{"formula": "YMn2Al5", "sg": "I4/mmm", "case": "neutral vacancy on the Al sublattice (VAl) (13-fold site), relative to the pure elements, supercell of 32 atoms", "xc": "DFT-PBEsol", "defect formation energy [eV]": 2.8}
{"formula": "Na2Cu2CrTe4", "sg": "C2/m", "xc": "DFT-PBEsol", "bulk modulus B [GPa]": 36}
{"formula": "H4CoO2Br2", "sg": "C2/m", "case": "neutral Cu interstitial, 27-atom cell", "xc": "DFT-PBEsol", "total spin magnetic moment of the cell [μ_B]": 8, "maximum local spin moment [μ_B]": 2.270}
{"formula": "Hg4ZnSe2Te3", "sg": "R3m", "case": "(11-20) slab, 4.4 Å thin film", "xc": "DFT-r2SCAN", "mean nearest-neighbour distance [angstrom]": 2.623, "separation of the film's two opposite outermost atomic planes [angstrom]": 3.030, "minimum interatomic distance [angstrom]": 2.378}